Calculated properties

Within r2SCAN+rVV10, the band of the bend of CH bonded to two C and W (mixed with the C-C stretch of CH bonded to two C and W; the 4th highest in wavenumber of 7 such; 2 modes per cell) at the reacting site after the step aniline → NHPh* + H* (aniline dissociates at a bond to H) on clean W(110) (1.1 nm² cell) (remark: such values missed their lab check in r2SCAN+rVV10; the product may have lower forms) is found to have a harmonic wavenumber of the band's lowest mode of 954 cm-1 and a harmonic wavenumber of the band's highest mode of 974 cm-1.
The band of the rock of CH3 bonded to C (mixed with the C-C stretch of CH3 bonded to C; the 3rd highest in wavenumber of 3 such; 2 modes per cell) at the reacting site after the step O-AlMe(OiPr)* + H2O → O-Al(OH)(OiPr)* + CH4 (earlier: AlMe2(OiPr) monomer binds at O-H and loses Me as CH4) on amorphous InGaZnO4 with a surface OH density of 6.9 nm⁻² (1.2 nm² cell) was studied in r2SCAN+rVV10 (remark: such values missed their lab check in r2SCAN+rVV10; one small patch, and a learned potential made the glass; the product may have lower forms), where its harmonic wavenumber of the band's lowest mode equals 931 cm-1 and its harmonic wavenumber of the band's highest mode equals 944 cm-1.
The band of the bend of SiH bonded to three Si (6 modes per cell) at the reacting site before the step Si-H* + CoCp2 → Si-C5H5* + CoH(C5H5) on (2×1)-reconstructed Si(100) surface with each dimer atom capped by a single H (1.2 nm² cell) was studied in r2SCAN+rVV10, where its harmonic wavenumber of the band's lowest mode equals 610 cm-1 and its harmonic wavenumber of the band's highest mode equals 625 cm-1.
Within r2SCAN+rVV10, the band of the bend of OH bonded to Si (mixed with the Si-O stretch of OH bonded to Si; motion of the slab's own bonds; the lower in wavenumber of 2 such; 4 modes per cell) at the reacting site before the step O-MoOCl3* + H2O → O-MoOCl2(OH)* + HCl (earlier: MoOCl4 binds at O-H and loses Cl as HCl) on α-cristobalite SiO2(101) with 4.9 single silanols per nm² (1.6 nm² cell) (remark: such values missed their lab check in r2SCAN+rVV10) is found to have a harmonic wavenumber of the band's lowest mode of 865 cm-1, a harmonic wavenumber of the band's highest mode of 906 cm-1, a harmonic wavenumber (as seen by a field normal to the surface) of 902 cm-1 and a harmonic wavenumber (as seen by a field parallel to the surface) of 881 cm-1.